First-principles data

| formula | space group | method | remark | result |
|---|---|---|---|---|
| Y3Ga5O12 | Ia-3d | r2SCAN with HSE06 band edges | - | p-type pinning energy E<sub>pin</sub>(p) − E<sub>VBM</sub> 0.99 eV; n-type pinning energy below the conduction band minimum 0.06 eV |
| beryllium hypophosphite (Be(H<sub>2</sub>PO<sub>2</sub>)<sub>2</sub>) | #92 | r2SCAN+rVV10 with HSE06 band edges | only lower bounds | p-type pinning energy E<sub>pin</sub>(p) − E<sub>VBM</sub> 2.21 eV |